Relaxed structures from a DFT study of Co on Zr's site in free-standing monolayer 1T-ZrSe2

They can include metastable forms and reference structures, such as a clean host or a free molecule. Learned potentials proposed many of the starting structures, and made any amorphous part.

A slab (CoSe72Zr35, charge +2, net moment 1 μB), relaxed in r2SCAN+rVV10:
108
Lattice="22.7573 0 0 -11.3786 19.7084 0 0 0 19" pbc="T T F"
Se 18.921 4.355 7.705
Se 0.14 4.401 7.796
Se -1.909 7.686 7.792
Se 21.006 0.813 7.889
Se 17.055 1.041 7.87
Se 15.158 4.35 7.903
Se 13.262 7.64 7.939
Se 17.048 7.649 7.859
Se 1.973 7.683 7.863
Se 7.606 10.937 7.938
Se 11.374 10.93 7.943
Se -3.822 10.979 7.873
Se -0.001 10.974 7.856
Se 3.826 10.96 7.901
Se 15.151 10.956 7.917
Se 5.695 14.225 7.923
Se 9.484 14.213 7.927
Se -1.929 14.267 7.923
Se 1.889 14.25 7.909
Se 7.583 17.437 7.888
Se 3.782 17.501 7.927
Se 9.418 1.09 8.041
Se 13.246 1.077 7.964
Se 3.897 4.374 7.959
Se 11.363 4.356 7.994
Se 9.487 7.639 7.987
Se 5.743 7.657 7.95
Se -5.736 14.3 7.962
Se 13.255 14.271 7.966
Se -0.033 17.532 7.965
Se 11.367 17.523 7.971
Se -3.862 17.558 8.034
Se 7.576 4.352 8.055
Se -7.654 17.671 8.12
Se 5.547 1.059 8.178
Se 1.516 1.011 8.535
Zr 20.817 3.27 9.098
Zr -0.025 6.608 9.31
Zr 17.069 3.238 9.404
Zr 18.958 6.572 9.369
Zr -1.906 9.868 9.397
Zr 1.884 9.884 9.415
Zr 17.049 9.861 9.445
Zr 7.648 19.663 9.378
Zr 13.281 3.263 9.524
Zr 2.046 3.542 9.503
Zr 15.185 6.548 9.469
Zr 11.401 6.564 9.549
Zr 3.864 6.691 9.502
Zr 13.278 9.843 9.497
Zr 5.719 9.905 9.501
Zr 9.495 9.851 9.531
Zr -3.814 13.132 9.477
Zr 3.785 13.147 9.472
Zr 11.374 13.13 9.502
Zr -0.014 13.154 9.453
Zr 7.597 13.156 9.501
Zr 15.128 13.152 9.508
Zr -1.921 16.423 9.53
Zr 1.886 16.418 9.503
Zr 5.685 16.413 9.498
Zr 9.485 16.429 9.499
Co 11.173 19.35 9.499
Zr 3.825 19.676 9.488
Zr 9.501 3.283 9.606
Zr 7.62 6.573 9.589
Zr -5.731 16.4 9.594
Zr 13.205 16.458 9.621
Zr -3.785 19.703 9.632
Zr 0.016 19.694 9.553
Zr 5.738 3.283 9.695
Zr -7.572 19.664 9.902
Se 0.118 1.817 10.471
Se -1.857 5.331 10.824
Se 19.131 2.205 10.879
Se -0.018 8.736 10.949
Se 15.255 2.181 11.036
Se 17.138 5.432 10.965
Se 1.842 5.562 11.047
Se -3.764 8.7 10.959
Se 15.202 8.736 11.034
Se -5.69 12.01 11.035
Se -1.908 12.018 11.008
Se 1.874 12.035 11.016
Se 5.732 18.614 11.034
Se 9.493 18.606 11.027
Se 11.422 2.178 11.128
Se 5.67 5.549 11.141
Se 9.507 5.485 11.147
Se 13.324 5.462 11.078
Se 3.763 8.801 11.054
Se 7.581 8.793 11.102
Se 11.4 8.76 11.093
Se 9.474 12.045 11.08
Se 13.268 12.026 11.072
Se 5.672 12.055 11.065
Se -7.624 15.291 11.127
Se -3.81 15.302 11.096
Se -0.012 15.305 11.062
Se 3.78 15.315 11.058
Se 7.569 15.32 11.073
Se 11.311 15.287 11.111
Se -9.796 18.597 11.113
Se -1.898 18.587 11.141
Se 1.914 18.599 11.082
Se 7.614 2.188 11.211
Se 3.744 2.32 11.209
Se -5.687 18.562 11.295

A slab (CoSe72Zr35, charge +2, net moment 3 μB), relaxed in r2SCAN+rVV10:
108
Lattice="22.7573 0 0 -11.3786 19.7084 0 0 0 19" pbc="T T F"
Se 20.74 1.069 7.576
Se 18.845 4.456 7.707
Se 16.958 1.091 7.808
Se 0.173 4.408 7.801
Se -1.922 7.701 7.844
Se 15.103 4.392 7.935
Se 1.975 7.687 7.906
Se 17.025 7.689 7.944
Se -0.007 10.977 7.916
Se 3.828 10.955 7.946
Se 5.705 14.205 7.943
Se 7.627 17.39 7.856
Se 3.765 17.505 7.93
Se 13.215 1.095 8
Se 3.9 4.359 8.015
Se 5.745 7.653 8.005
Se 13.244 7.666 8.031
Se 7.616 10.928 8.001
Se -3.834 10.986 7.968
Se 15.143 10.973 8.049
Se 1.884 14.246 7.95
Se 9.525 14.18 8.009
Se -1.937 14.268 8.007
Se -0.047 17.534 8.021
Se 9.416 1.095 8.107
Se 7.569 4.347 8.125
Se 11.339 4.37 8.063
Se 9.483 7.644 8.066
Se 11.385 10.941 8.059
Se -5.741 14.289 8.091
Se 13.279 14.27 8.136
Se 11.462 17.441 8.092
Se -3.866 17.541 8.123
Se 5.548 1.043 8.261
Se -7.655 17.634 8.263
Se 1.465 0.981 8.592
Zr 20.787 3.24 8.972
Zr 19.014 0.025 9.159
Zr -0.044 6.594 9.343
Zr 17.052 3.267 9.377
Zr 18.963 6.557 9.44
Zr 15.178 6.558 9.54
Zr 3.852 6.676 9.544
Zr -1.906 9.866 9.466
Zr 1.882 9.872 9.462
Zr -0.008 13.15 9.515
Zr 3.787 13.146 9.506
Zr 1.892 16.422 9.532
Zr 5.691 16.428 9.472
Zr 9.489 16.429 9.543
Zr 3.82 19.686 9.499
Zr 13.274 3.264 9.577
Zr 2.028 3.528 9.554
Zr 11.393 6.559 9.633
Zr 9.488 9.841 9.618
Zr 13.274 9.838 9.624
Zr 17.058 9.842 9.556
Zr 5.713 9.898 9.553
Zr -3.804 13.129 9.581
Zr 11.371 13.117 9.648
Zr 7.594 13.154 9.55
Zr -1.91 16.424 9.615
Zr 0.01 19.697 9.612
Zr 9.494 3.282 9.68
Zr 7.607 6.565 9.655
Zr 15.151 13.122 9.669
Zr -5.708 16.396 9.719
Zr -3.793 19.704 9.699
Zr 5.724 3.272 9.76
Zr 13.252 16.398 9.831
Co 11.388 19.12 9.818
Zr -7.584 19.65 10.018
Se 0.081 1.824 10.46
Se 19.122 2.183 10.789
Se -1.868 5.307 10.82
Se 15.263 2.186 11.048
Se 17.127 5.409 11.012
Se -3.755 8.704 11.042
Se -0.01 8.721 10.997
Se 9.391 18.628 11.013
Se 5.79 18.659 10.957
Se 13.317 5.457 11.148
Se 1.829 5.559 11.086
Se 15.203 8.721 11.141
Se 3.758 8.795 11.101
Se -1.88 12.009 11.088
Se 1.892 12.035 11.063
Se 5.666 12.059 11.111
Se 0.02 15.307 11.12
Se 3.811 15.335 11.07
Se 7.542 15.338 11.096
Se 1.937 18.603 11.112
Se 11.421 2.177 11.191
Se 5.655 5.549 11.201
Se 9.492 5.483 11.223
Se 7.562 8.788 11.171
Se 11.38 8.751 11.193
Se -5.659 12.002 11.164
Se 9.44 12.039 11.173
Se 13.266 12.008 11.216
Se -3.773 15.297 11.203
Se 11.271 15.285 11.236
Se -1.883 18.594 11.211
Se 7.605 2.188 11.282
Se 3.722 2.324 11.278
Se -7.562 15.266 11.298
Se -9.557 18.51 11.424
Se -5.651 18.57 11.386

A slab (CoSe72Zr35, charge +2, net moment 1 μB), relaxed in r2SCAN+rVV10:
108
Lattice="22.7573 0 0 -11.3786 19.7084 0 0 0 19" pbc="T T F"
Se 5.653 1.082 7.926
Se 9.469 1.082 7.933
Se 13.284 1.082 7.933
Se 17.1 1.08 7.928
Se 3.758 4.345 7.935
Se 18.996 4.346 7.935
Se 7.575 4.371 7.926
Se 11.377 4.373 7.924
Se 15.178 4.371 7.925
Se -1.89 7.647 7.95
Se 5.671 7.653 7.935
Se 9.477 7.662 7.922
Se 13.276 7.662 7.922
Se 17.082 7.654 7.934
Se -3.789 10.945 7.943
Se -0.002 10.94 7.948
Se 3.786 10.946 7.944
Se 7.579 10.959 7.928
Se 11.377 10.955 7.917
Se 15.173 10.959 7.928
Se -5.692 14.24 7.94
Se -1.899 14.231 7.945
Se 1.896 14.23 7.945
Se 5.689 14.241 7.941
Se 9.486 14.267 7.914
Se 13.267 14.267 7.912
Se -7.585 17.525 7.924
Se -3.803 17.515 7.943
Se -0.001 17.511 7.943
Se 3.8 17.514 7.944
Se 7.582 17.525 7.927
Se 1.726 0.994 8.029
Se 21.025 0.997 8.026
Se -0.001 4.358 7.951
Se 1.887 7.647 7.95
Se 11.377 17.722 8.011
Zr 1.878 3.245 9.523
Zr 20.875 3.242 9.524
Zr 5.67 3.27 9.493
Zr 9.475 3.28 9.488
Zr 13.277 3.279 9.488
Zr 17.081 3.273 9.49
Zr -0.002 6.541 9.519
Zr 3.785 6.553 9.507
Zr 7.58 6.562 9.488
Zr 11.377 6.567 9.487
Zr 15.172 6.563 9.488
Zr 18.97 6.551 9.506
Zr -1.897 9.843 9.516
Zr 1.893 9.843 9.516
Zr 5.689 9.853 9.5
Zr 9.481 9.858 9.484
Zr 13.271 9.859 9.484
Zr 17.065 9.851 9.498
Zr -3.798 13.137 9.511
Zr -0.001 13.134 9.512
Zr 3.795 13.137 9.511
Zr 7.594 13.154 9.493
Zr 11.376 13.159 9.476
Zr 15.162 13.151 9.492
Zr -5.706 16.43 9.508
Zr -1.902 16.42 9.513
Zr 1.899 16.421 9.512
Zr 5.702 16.429 9.512
Zr -9.501 16.458 9.479
Zr 9.499 16.464 9.481
Zr -7.626 19.704 9.5
Zr -3.808 19.705 9.501
Zr 0 19.704 9.502
Zr 3.809 19.704 9.503
Zr 7.627 19.706 9.5
Co 11.375 19.703 9.502
Se -0.002 1.975 10.987
Se 9.489 12.054 11.049
Se 13.265 12.053 11.048
Se 11.378 15.343 11.049
Se -9.65 18.706 10.973
Se 9.644 18.705 10.979
Se 3.794 2.177 11.077
Se 7.576 2.186 11.059
Se 11.377 2.191 11.058
Se 15.178 2.187 11.058
Se 18.96 2.177 11.077
Se -1.892 5.435 11.087
Se 1.888 5.435 11.088
Se 5.687 5.462 11.06
Se 9.479 5.47 11.055
Se 13.274 5.471 11.054
Se 17.067 5.461 11.059
Se -3.8 8.742 11.07
Se -0.002 8.746 11.081
Se 3.795 8.742 11.071
Se 7.59 8.756 11.056
Se 11.376 8.761 11.051
Se 15.164 8.756 11.055
Se -5.708 12.047 11.064
Se -1.902 12.039 11.077
Se 1.898 12.039 11.077
Se 5.704 12.047 11.065
Se -3.804 15.329 11.075
Se -0.002 15.327 11.077
Se 3.8 15.329 11.076
Se -7.621 15.354 11.064
Se 7.618 15.353 11.065
Se -5.726 18.619 11.075
Se -1.909 18.618 11.069
Se 1.904 18.618 11.069
Se 5.722 18.62 11.076

A slab (CoSe72Zr35, charge +2, net moment 3 μB), relaxed in r2SCAN+rVV10:
108
Lattice="22.7573 0 0 -11.3786 19.7084 0 0 0 19" pbc="T T F"
Se 5.644 1.075 7.936
Se 9.467 1.081 7.936
Se 13.282 1.081 7.932
Se 17.097 1.079 7.915
Se 3.764 4.349 7.927
Se 0.007 4.371 7.925
Se 7.576 4.369 7.926
Se 11.376 4.37 7.925
Se 15.177 4.369 7.921
Se 18.988 4.352 7.914
Se -1.891 7.652 7.939
Se 1.889 7.652 7.942
Se 5.674 7.655 7.932
Se 9.477 7.66 7.923
Se 13.275 7.66 7.922
Se 17.078 7.656 7.928
Se -3.793 10.948 7.94
Se -0.002 10.943 7.943
Se 3.787 10.947 7.941
Se 7.58 10.958 7.93
Se 11.376 10.953 7.922
Se 15.171 10.961 7.931
Se -5.699 14.244 7.946
Se -1.903 14.233 7.945
Se 1.895 14.231 7.944
Se 5.69 14.238 7.941
Se 9.488 14.265 7.924
Se 13.264 14.274 7.933
Se -7.606 17.525 7.95
Se -3.811 17.515 7.949
Se -0.005 17.511 7.944
Se 3.799 17.511 7.941
Se 7.589 17.507 7.924
Se 1.726 0.992 8.026
Se 21.039 0.986 8.01
Se 11.377 17.709 8.025
Zr 1.871 3.24 9.5
Zr 20.882 3.244 9.474
Zr 5.67 3.271 9.488
Zr 9.475 3.279 9.492
Zr 13.278 3.278 9.489
Zr 17.084 3.269 9.481
Zr -0.002 6.546 9.512
Zr 3.782 6.55 9.5
Zr 7.578 6.562 9.489
Zr 11.376 6.564 9.488
Zr 15.174 6.561 9.485
Zr 18.972 6.551 9.493
Zr -1.898 9.845 9.507
Zr 1.894 9.844 9.51
Zr 5.686 9.849 9.499
Zr 17.065 9.849 9.497
Zr 9.48 9.855 9.486
Zr 13.271 9.854 9.487
Zr -3.801 13.138 9.51
Zr -0.003 13.134 9.51
Zr 3.795 13.137 9.511
Zr 7.591 13.148 9.498
Zr 15.159 13.147 9.502
Zr 11.375 13.153 9.484
Zr -5.711 16.43 9.519
Zr -1.905 16.422 9.514
Zr 1.899 16.42 9.511
Zr 5.704 16.428 9.512
Zr 9.502 16.458 9.497
Zr 13.25 16.455 9.524
Zr -7.632 19.706 9.526
Zr -3.813 19.706 9.506
Zr -0.003 19.704 9.502
Zr 3.806 19.702 9.496
Zr 7.625 19.702 9.474
Co 11.376 19.704 9.499
Se -0.004 1.99 10.973
Se 18.979 2.174 11.05
Se -9.666 18.713 10.989
Se 9.648 18.707 10.971
Se 3.782 2.192 11.076
Se 7.573 2.189 11.061
Se 11.378 2.189 11.059
Se 15.185 2.186 11.053
Se -1.891 5.426 11.064
Se 1.884 5.434 11.073
Se 5.683 5.462 11.058
Se 9.478 5.47 11.056
Se 13.277 5.469 11.054
Se 17.073 5.457 11.051
Se -3.798 8.739 11.063
Se -0.004 8.746 11.073
Se 3.793 8.742 11.067
Se 7.587 8.754 11.057
Se 11.376 8.757 11.054
Se 15.166 8.752 11.055
Se -5.705 12.043 11.067
Se -1.903 12.037 11.074
Se 1.896 12.038 11.075
Se 5.7 12.044 11.067
Se 9.485 12.047 11.055
Se 13.264 12.046 11.056
Se -7.615 15.346 11.084
Se -3.805 15.328 11.078
Se -0.003 15.327 11.076
Se 3.798 15.329 11.075
Se 7.61 15.349 11.072
Se 11.366 15.326 11.073
Se -5.725 18.62 11.086
Se -1.909 18.618 11.071
Se 1.907 18.618 11.067
Se 5.73 18.624 11.065

A slab (CoSe72Zr35, charge +2, net moment 5 μB), relaxed in r2SCAN+rVV10:
108
Lattice="22.7573 0 0 -11.3786 19.7084 0 0 0 19" pbc="T T F"
Se 20.797 1.01 7.709
Se 18.875 4.42 7.734
Se 17.006 1.082 7.843
Se 0.134 4.431 7.804
Se -1.917 7.694 7.849
Se 13.234 1.091 7.95
Se 15.139 4.376 7.914
Se 1.957 7.693 7.898
Se 17.048 7.669 7.917
Se -3.822 10.973 7.934
Se -0.006 10.971 7.902
Se 3.819 10.957 7.928
Se 1.884 14.241 7.927
Se 5.698 14.215 7.932
Se 7.603 17.424 7.88
Se 3.775 17.499 7.915
Se 9.425 1.095 8.023
Se 3.892 4.38 7.954
Se 7.579 4.361 8.043
Se 11.357 4.371 7.993
Se 5.733 7.665 7.961
Se 9.487 7.653 8.001
Se 13.261 7.659 7.973
Se 7.608 10.937 7.963
Se 11.383 10.935 7.995
Se 15.157 10.953 7.986
Se 9.501 14.193 7.967
Se 13.279 14.242 8.047
Se -5.73 14.274 8.015
Se -1.929 14.256 7.961
Se 11.416 17.413 7.995
Se -3.855 17.535 8.038
Se -0.037 17.522 7.967
Se 5.549 1.052 8.162
Se -7.648 17.639 8.159
Se 1.475 1.039 8.538
Zr 20.804 3.251 9.048
Zr 19.02 0.001 9.292
Zr 17.061 3.254 9.412
Zr -3.79 6.56 9.439
Zr -0.035 6.594 9.366
Zr 13.275 3.265 9.523
Zr 2.035 3.53 9.513
Zr 15.184 6.552 9.501
Zr 3.851 6.675 9.513
Zr -1.905 9.864 9.458
Zr 1.88 9.875 9.458
Zr 5.713 9.897 9.523
Zr 17.057 9.85 9.517
Zr -3.807 13.129 9.534
Zr 3.784 13.147 9.489
Zr -0.014 13.151 9.493
Zr 7.594 13.153 9.524
Zr 1.884 16.423 9.504
Zr 5.683 16.427 9.485
Zr 9.484 16.426 9.527
Zr 0.008 19.698 9.541
Zr 3.818 19.684 9.477
Zr 9.494 3.282 9.594
Zr 7.611 6.566 9.587
Zr 11.396 6.56 9.564
Zr 9.493 9.845 9.565
Zr 13.28 9.839 9.558
Zr 11.379 13.123 9.572
Zr 15.144 13.137 9.589
Zr -5.72 16.398 9.623
Zr -1.92 16.426 9.555
Zr -3.796 19.706 9.606
Zr 5.726 3.275 9.667
Zr 13.235 16.432 9.703
Co 11.273 19.126 9.693
Zr -7.58 19.659 9.926
Se 0.141 1.828 10.466
Se 19.112 2.203 10.857
Se -1.864 5.323 10.858
Se 15.234 2.182 11.037
Se 17.117 5.427 11.009
Se -3.762 8.708 11.028
Se -0.01 8.74 11
Se 1.888 12.042 11.05
Se 5.727 18.637 10.992
Se 11.41 2.177 11.122
Se 5.674 5.537 11.139
Se 9.497 5.478 11.15
Se 13.309 5.456 11.096
Se 1.848 5.557 11.075
Se 11.387 8.747 11.131
Se 15.196 8.725 11.094
Se 3.771 8.792 11.079
Se 7.575 8.781 11.12
Se -5.669 12.006 11.11
Se -1.891 12.022 11.062
Se 9.458 12.036 11.122
Se 13.268 12.012 11.145
Se 5.67 12.055 11.087
Se -3.79 15.308 11.135
Se 0.003 15.317 11.084
Se 3.791 15.329 11.06
Se 7.55 15.324 11.087
Se -1.893 18.604 11.135
Se 1.91 18.607 11.074
Se 9.38 18.588 11.062
Se 7.609 2.186 11.192
Se 3.762 2.319 11.214
Se -7.575 15.276 11.197
Se 11.305 15.284 11.167
Se -9.571 18.52 11.291
Se -5.65 18.573 11.291

A slab (CoSe72Zr35, net moment 1 μB), relaxed in r2SCAN+rVV10:
108
Lattice="22.7573 0 0 -11.3786 19.7084 0 0 0 19" pbc="T T F"
Se 5.653 1.075 7.918
Se 9.474 1.08 7.933
Se 13.285 1.079 7.934
Se 17.104 1.071 7.922
Se 0 4.375 7.925
Se 3.758 4.36 7.918
Se 7.58 4.376 7.913
Se 11.378 4.373 7.916
Se 15.178 4.372 7.909
Se 19 4.356 7.915
Se -1.881 7.658 7.946
Se 5.673 7.665 7.934
Se 9.477 7.667 7.916
Se 13.278 7.665 7.91
Se 17.085 7.662 7.922
Se -3.782 10.955 7.945
Se 7.576 10.966 7.935
Se 11.376 10.957 7.908
Se 15.178 10.965 7.922
Se -5.687 14.25 7.946
Se 9.48 14.276 7.922
Se 13.273 14.277 7.915
Se -7.59 17.52 7.927
Se 7.589 17.52 7.935
Se 1.724 0.996 7.989
Se 21.029 0.996 7.992
Se 1.885 7.659 7.952
Se 0.003 10.949 7.961
Se 3.786 10.955 7.958
Se -1.894 14.236 7.96
Se 1.899 14.235 7.966
Se 5.687 14.25 7.959
Se -3.804 17.511 7.951
Se 0.002 17.509 7.956
Se 3.807 17.509 7.958
Se 11.377 17.715 7.994
Co 0 -0.001 9.488
Zr 3.684 -0.001 9.487
Zr 7.546 0.001 9.496
Zr 11.378 0 9.504
Zr 15.211 0 9.501
Zr 19.07 0.002 9.493
Zr -1.844 3.194 9.488
Zr 1.842 3.194 9.487
Zr 5.653 3.263 9.456
Zr 9.47 3.278 9.477
Zr 13.285 3.278 9.476
Zr 17.102 3.266 9.455
Zr -3.774 6.536 9.487
Zr 0 6.529 9.527
Zr 3.775 6.536 9.497
Zr 7.574 6.562 9.478
Zr 11.379 6.57 9.472
Zr 15.182 6.564 9.469
Zr -1.896 9.841 9.52
Zr 1.897 9.84 9.527
Zr -5.689 9.854 9.489
Zr 5.69 9.855 9.506
Zr 9.482 9.867 9.476
Zr 13.275 9.868 9.468
Zr -3.804 13.146 9.518
Zr 0.001 13.138 9.531
Zr 3.805 13.145 9.531
Zr -7.604 13.172 9.489
Zr 7.607 13.174 9.501
Zr 11.377 13.18 9.455
Zr -5.724 16.446 9.527
Zr -1.908 16.43 9.525
Zr 1.907 16.43 9.53
Zr 5.723 16.444 9.54
Zr -9.534 16.511 9.488
Zr 9.534 16.519 9.495
Se 0 1.992 10.98
Se 7.568 2.197 11.042
Se 11.379 2.201 11.05
Se 15.189 2.2 11.043
Se 5.688 5.455 11.043
Se 9.482 5.474 11.041
Se 13.279 5.475 11.037
Se 17.069 5.458 11.036
Se 11.382 8.762 11.037
Se 15.164 8.755 11.039
Se 9.5 12.054 11.043
Se 13.262 12.052 11.036
Se -9.654 18.711 10.982
Se 9.655 18.714 10.988
Se 3.784 2.185 11.05
Se 18.972 2.188 11.053
Se -1.897 5.43 11.062
Se 1.893 5.427 11.065
Se -3.803 8.74 11.058
Se -0.003 8.745 11.083
Se 3.8 8.739 11.07
Se 7.597 8.754 11.051
Se -5.71 12.045 11.058
Se -1.905 12.039 11.082
Se 1.9 12.04 11.089
Se 5.71 12.046 11.073
Se -3.805 15.333 11.082
Se -0.002 15.335 11.088
Se 3.803 15.335 11.092
Se 11.381 15.335 11.053
Se -7.624 15.35 11.063
Se 7.627 15.353 11.073
Se -5.732 18.634 11.065
Se -1.911 18.629 11.068
Se 1.908 18.63 11.071
Se 5.731 18.638 11.073

A slab (CoSe72Zr35, net moment 3 μB), relaxed in r2SCAN+rVV10:
108
Lattice="22.7573 0 0 -11.3786 19.7084 0 0 0 19" pbc="T T F"
Se 17.015 1.1 7.822
Se 20.857 1.098 7.76
Se 18.934 4.423 7.823
Se 13.255 1.085 7.912
Se 3.78 4.342 7.944
Se 0.052 4.383 7.869
Se 7.563 4.364 7.941
Se 11.353 4.381 7.913
Se 15.137 4.4 7.867
Se -1.886 7.673 7.92
Se 1.899 7.661 7.938
Se 5.672 7.661 7.937
Se 9.467 7.674 7.923
Se 13.261 7.686 7.912
Se 17.068 7.688 7.912
Se 3.789 10.952 7.947
Se 7.581 10.966 7.936
Se 11.381 10.978 7.94
Se 5.694 14.235 7.937
Se 9.509 14.264 7.943
Se 3.791 17.507 7.919
Se 7.609 17.474 7.868
Se 5.621 1.041 8.022
Se 9.458 1.079 7.954
Se -3.787 10.966 7.959
Se 0.005 10.951 7.955
Se 15.174 10.979 7.954
Se -1.899 14.236 7.983
Se 1.897 14.229 7.954
Se -5.685 14.263 8.009
Se 13.288 14.322 8.022
Se -3.815 17.501 8.009
Se -0.011 17.506 7.958
Se 1.795 0.957 8.081
Se -7.593 17.524 8.09
Se 11.448 17.677 8.081
Zr 19.026 0.046 9.282
Zr 20.854 3.205 9.282
Zr 17.068 3.286 9.383
Co 0.001 0 9.503
Zr 7.56 0.002 9.54
Zr 11.379 0 9.504
Zr 15.198 -0.001 9.467
Zr 1.841 3.191 9.498
Zr 5.654 3.255 9.515
Zr 9.466 3.282 9.497
Zr 13.27 3.282 9.453
Zr -3.777 6.548 9.467
Zr -0.008 6.525 9.49
Zr 3.772 6.531 9.502
Zr 7.569 6.563 9.487
Zr 11.372 6.574 9.474
Zr 15.172 6.576 9.453
Zr -1.891 9.84 9.511
Zr 1.9 9.836 9.518
Zr -5.688 9.854 9.504
Zr 5.69 9.855 9.502
Zr 9.479 9.871 9.486
Zr 13.27 9.871 9.496
Zr 0.008 13.135 9.531
Zr 3.81 13.144 9.517
Zr -7.599 13.161 9.541
Zr 7.61 13.178 9.5
Zr 11.385 13.184 9.514
Zr 1.912 16.427 9.51
Zr 5.723 16.452 9.487
Zr 9.535 16.522 9.499
Zr -3.793 13.134 9.555
Zr -5.691 16.425 9.626
Zr -1.893 16.427 9.555
Zr -9.476 16.499 9.721
Zr -7.65 19.663 9.722
Se -0.068 2.034 10.921
Se 18.976 2.183 10.916
Se 9.583 18.752 10.921
Se 11.391 2.203 11.05
Se 15.196 2.208 10.999
Se -1.907 5.387 10.983
Se 17.065 5.445 10.999
Se 13.278 5.474 11.025
Se 15.167 8.743 11.049
Se 5.761 18.668 10.982
Se 3.769 2.237 11.132
Se 7.588 2.203 11.086
Se 1.871 5.441 11.058
Se 5.685 5.476 11.067
Se 9.482 5.481 11.051
Se -3.793 8.73 11.054
Se 0 8.73 11.064
Se 3.799 8.742 11.067
Se 7.591 8.758 11.056
Se 11.374 8.758 11.05
Se -5.688 12.022 11.096
Se -1.88 12.022 11.095
Se 1.913 12.035 11.081
Se 5.708 12.048 11.066
Se 9.48 12.048 11.066
Se 13.264 12.036 11.085
Se -3.756 15.308 11.141
Se 0.028 15.326 11.094
Se 3.82 15.345 11.063
Se 11.326 15.327 11.131
Se 7.603 15.368 11.056
Se -1.876 18.624 11.096
Se 1.923 18.629 11.053
Se -7.556 15.286 11.185
Se -9.482 18.614 11.24
Se -5.638 18.61 11.185

A slab (CoSe72Zr35, net moment 3 μB), relaxed in r2SCAN+rVV10:
108
Lattice="22.7573 0 0 -11.3786 19.7084 0 0 0 19" pbc="T T F"
Se 20.756 1.052 7.645
Se 18.864 4.452 7.733
Se 16.987 1.088 7.836
Se 0.145 4.44 7.805
Se 15.135 4.393 7.919
Se -1.921 7.705 7.877
Se 1.953 7.693 7.919
Se 17.048 7.682 7.946
Se -0.016 10.969 7.933
Se 3.811 10.957 7.949
Se 1.878 14.236 7.949
Se 5.689 14.214 7.944
Se 7.605 17.423 7.876
Se 3.773 17.498 7.925
Se 9.421 1.095 8.035
Se 13.227 1.094 7.958
Se 3.893 4.373 7.968
Se 11.357 4.379 8.002
Se 5.725 7.654 7.978
Se 9.485 7.653 8.017
Se 13.26 7.667 7.994
Se 7.597 10.92 7.975
Se 11.386 10.939 8.013
Se -3.824 10.981 7.974
Se 15.161 10.958 8.019
Se 9.494 14.179 7.98
Se -1.935 14.251 7.993
Se 11.428 17.399 8.014
Se -0.039 17.522 7.983
Se 7.577 4.365 8.056
Se 13.288 14.245 8.073
Se -5.729 14.279 8.053
Se -3.856 17.532 8.065
Se 5.549 1.054 8.186
Se -7.639 17.651 8.195
Se 1.488 1.03 8.568
Zr 20.795 3.246 9.014
Zr 19.041 0.011 9.254
Zr 17.06 3.26 9.399
Zr -0.039 6.591 9.385
Zr 13.274 3.27 9.523
Zr 2.033 3.528 9.521
Zr -3.79 6.567 9.466
Zr 15.184 6.561 9.519
Zr 3.854 6.685 9.531
Zr -1.904 9.869 9.497
Zr 1.88 9.878 9.479
Zr 5.719 9.915 9.537
Zr 3.793 13.149 9.511
Zr -0.006 13.161 9.519
Zr 7.607 13.183 9.529
Zr 1.895 16.428 9.514
Zr 5.697 16.43 9.495
Zr 9.505 16.471 9.536
Zr 0.02 19.701 9.549
Zr 3.834 19.687 9.482
Zr 7.59 0.004 9.618
Zr 9.495 3.29 9.598
Zr 7.61 6.572 9.601
Zr 11.399 6.574 9.577
Zr 9.485 9.855 9.571
Zr 13.276 9.853 9.58
Zr 17.05 9.861 9.551
Zr -3.808 13.132 9.577
Zr 11.366 13.135 9.581
Zr 15.134 13.154 9.624
Zr -1.916 16.431 9.572
Zr 5.723 3.276 9.682
Zr -5.72 16.4 9.659
Zr 13.224 16.448 9.722
Co 11.348 19.11 9.773
Zr -7.577 19.657 9.961
Se 0.118 1.838 10.461
Se 19.117 2.209 10.829
Se -1.865 5.312 10.858
Se 15.239 2.189 11.033
Se 17.109 5.421 11.018
Se -0.009 8.736 11.023
Se 5.736 18.65 10.984
Se 11.414 2.182 11.125
Se 1.836 5.547 11.088
Se 13.304 5.455 11.104
Se -3.766 8.706 11.057
Se 11.379 8.748 11.143
Se 15.187 8.726 11.116
Se 3.762 8.782 11.095
Se 7.574 8.781 11.132
Se -5.672 12.008 11.143
Se -1.89 12.028 11.095
Se 1.887 12.042 11.069
Se 5.662 12.044 11.1
Se 9.455 12.038 11.13
Se 0.007 15.323 11.1
Se 3.792 15.338 11.069
Se 7.539 15.312 11.088
Se -1.891 18.609 11.148
Se 1.91 18.612 11.08
Se 9.355 18.594 11.057
Se 7.615 2.191 11.202
Se 3.762 2.331 11.234
Se 5.673 5.538 11.152
Se 9.495 5.476 11.159
Se 13.256 12.016 11.166
Se -7.573 15.279 11.225
Se -3.784 15.32 11.165
Se 11.301 15.294 11.181
Se -5.639 18.583 11.32
Se -9.531 18.507 11.355
